Simulation summary

## [Ti(HPO4)(OH)3(H2O)2]- in aqueous media, distorted octahedral, singlet, ligand bound by 1 phosphoryl O, protonated at phosphoryl O; ligand, in any protonation state: phosphate
ωB97M-V/SMD//B3LYP-D4 with no outer waters results
Wiberg bond order from Ti to the ligand's phosphoryl O: 0.60
lowest Wiberg bond order from Ti to hydroxide: 0.90
highest Wiberg bond order from Ti to hydroxide: 0.95
lowest Wiberg bond order from Ti to water: 0.25
highest Wiberg bond order from Ti to water: 0.27